At the r2SCAN+rVV10 level, NiTa2S6 [P-31m] shows an average volume per atom of 19.6 A^3/atom. At the r2SCAN+rVV10 level, K2TiO6H6 [R-3] shows an energy gain on self-trapping of an excess electron of 0.92 eV, a self-trapped electron level depth of 2.02 eV and a Ti-site electron polaron level below the conduction band edge of 2.02 eV. According to r²SCAN, magnesium sulfate [R-3c] (no spin) has a ΔEf of -2.10 eV/atom. As measured, MgSO4 (phase not stated) has a formation enthalpy of -1278 kJ/mol (298 K). At the r²SCAN level, beryllium diboride [Cmcm] shows an average volume per atom of 7.7 A^3/atom.